Simulation summary

With HSE06 on r²SCAN geometries, we obtain for an O atom (bonded to 1 In, 2 Ga and 1 Zn; 3.61 Å from the defect) at interstitial H (charge +1; as a hydroxyl; nearest metals Zn at 2.5 Å, In at 2.7 Å, Ga at 3.2 Å, Ga at 3.4 Å and Zn at 3.5 Å) in a-InGaZnO₄ (low density, 5.24 g/cc) (remark: such values missed their lab check; a learned potential made the glass) a quadrupole coupling C_Q of ¹⁷O of -3.15 MHz.